{"compound": "LaCoGa3", "space_group": "#107", "method": "MS1", "density of electronic states g(E) within roughly 0.2 eV on either side of the Fermi level [states/eV per atom]": 0.763}
{"compound": "SrPdSb", "space_group": "#187", "system": "+2% [1-100] uniaxial strain", "method": "r²SCAN-L", "density of electronic states g(E) within roughly 0.2 eV on either side of the Fermi level [states/eV per atom]": 0.540, "Fermi velocity averaged over the Fermi surface [10⁵ m/s]": 5.644, "ΔE vs. the undeformed cell [meV atom⁻¹]": 3.043, "σ (uniaxial, tension positive) [GPa]": 1.651}
{"compound": "VTa2NbC4", "space_group": "#47", "method": "DFT-r2SCAN", "density of electronic states g(E) within roughly 0.2 eV on either side of the Fermi level [states/eV per atom]": 0.399}
{"compound": "Zr3PdAl3Ge2", "space_group": "P-62m", "method": "AM05", "density of electronic states g(E) within roughly 0.2 eV on either side of the Fermi level [states/eV per atom]": 0.690}
{"compound": "ZnPdAu6", "space_group": "#139", "method": "DFT-PBEsol", "remark": "doubtful", "density of electronic states g(E) within roughly 0.2 eV on either side of the Fermi level [states/eV per atom]": 0.323}
{"compound": "WTaNb2C2", "space_group": "#156", "method": "WC", "density of electronic states g(E) within roughly 0.2 eV on either side of the Fermi level [states/eV per atom]": 0.357}
{"compound": "BaAgGa", "space_group": "#129", "method": "PBEsol+D3(BJ)", "density of electronic states g(E) within roughly 0.2 eV on either side of the Fermi level [states/eV per atom]": 0.826}
{"compound": "AlNiP", "space_group": "#194", "method": "LDA (VWN)", "density of electronic states g(E) within roughly 0.2 eV on either side of the Fermi level [states/eV per atom]": 0.480}